{"compound": "In0.1875Ga0.8125As0.9375Sb0.0625/MgS1−xSex (x = 0.3125) heterojunction, pseudomorphic on MgS0.6875Se0.3125(110)", "method": "HSE06 with spin–orbit coupling", "valence band offset (In0.1875Ga0.8125As0.9375Sb0.0625 relative to MgS0.6875Se0.3125) [eV]": 2.360, "calculated energy gap of In0.1875Ga0.8125As0.9375Sb0.0625 [eV]": 0.852, "calculated energy gap of MgS0.6875Se0.3125 [eV]": 3.971}
{"compound": "largely disordered Lu3Cu on amorphous HfO2 with 4.5 O/nm² between them", "method": "r²SCAN", "remark": "a learned potential made the glass; this method failed its lab check", "Φm,eff [eV]": 3.381}
{"compound": "C49-TiSi2 on Si(001), with segregated Al", "method": "r²SCAN", "interfacial energy σ [J/m2]": 1.59}
{"compound": "ZnAl2S4(111) [Fd-3m] on a KTbS2(0001) [R-3m] substrate", "method": "r2SCAN+rVV10 with HSE06 band edges", "remark": "4f levels left out", "valence band offset (ZnAl2S4 relative to KTbS2) [eV]": -0.55, "conduction band offset (ZnAl2S4 relative to KTbS2) [eV]": -0.27}
{"compound": "Sc(0001) on NiSi2(110) (fluorite structure)", "method": "r2SCAN+rVV10", "interface spacing [Å]": 2.17}
{"compound": "AgInTe2(110) [I-42d] on an AgI(110) [F-43m] substrate", "method": "r2SCAN+rVV10", "remark": "not checked against measurements", "valence band offset (AgInTe2 relative to AgI) [eV]": 0.41, "conduction band offset (AgInTe2 relative to AgI) [eV]": -0.75}
{"compound": "bilayer of Ti5P2Te4", "method": "r2SCAN+rVV10", "interlayer normal stiffness [GPa/nm]": 40.3, "ks [GPa/nm]": 13.4, "van der Waals gap (nucleus to nucleus) [Å]": 3.428}
{"compound": "film of CaF2(110) [Fm-3m] on LaAlO3(10-14) [R-3c]", "method": "r2SCAN+rVV10", "interface separation energy [J/m2]": 1.04, "closest atomic contact across the interface [Å]": 2.27, "interface dipole Δ [eV]": -1.62}
{"compound": "film of SnO(001) [P4/nmm] on CuAlSe2(110) [I-42d]", "method": "r2SCAN+rVV10", "interface separation energy [J/m2]": 0.43, "closest atomic contact across the interface [Å]": 2.57, "interface dipole Δ [eV]": -1.00}
{"compound": "P-3m1 La2O3(0001) on F-43m GaP(111)B", "method": "r2SCAN+rVV10", "interface separation energy [J/m2]": 0.95, "closest atomic contact across the interface [Å]": 1.83, "interface dipole Δ [eV]": -0.98}
{"compound": "ZrO2/largely disordered Pb3Ni interface", "method": "r2SCAN with HSE06 band edges", "remark": "a learned potential made the glass; doubtful", "p-type Schottky barrier [eV]": 3.882}
{"compound": "HfO2/largely disordered Zr3Al interface, with 7 O/nm² at the interface", "method": "r²SCAN", "remark": "a learned potential made the glass", "work function Φ of the detached electrode [eV]": 3.650}